* gaseous SbMe2(NEtMe), name: (ethylmethylamido)dimethylantimony: ωB97X-D3(BJ) Hirshfeld charge on the Sb atom 0.33 e, least positive Hirshfeld charge on one methyl ligand -0.10 e, most positive Hirshfeld charge on one methyl ligand -0.09 e, Hirshfeld charge on the ethylmethylamido ligand -0.15 e